At the DFT-PBE level, a neutral La vacancy in rhombohedral LaFeO3 (R-3c) (30-atom cell) shows a calculated HOMO-LUMO energy gap ΔEHL of 0.000 eV.

At the B3LYP level, P-site O (site 1 of 3) in GaAl5P3As3 (P3m1, #156) (substituted fraction x = 1/9) shows a calculated HOMO-LUMO energy gap ΔEHL of 0.000 eV.

At the DFT-HSE06 level, a neutral N vacancy (site 2 of 2) in beta-Si3N4 (P6_3/m, #176) (28-atom host supercell) shows a calculated HOMO-LUMO energy gap ΔEHL of 0.000 eV.

At the DFT-HSE06 level, O-site N (site 4 of 4) in BaPbTi2O6 (Pmm2, #25) (16.7% N doping) shows a calculated HOMO-LUMO energy gap ΔEHL of 0.308 eV, a total spin moment ms of the cell of 1 μ_B and a maximum local spin moment of 0.563 μ_B.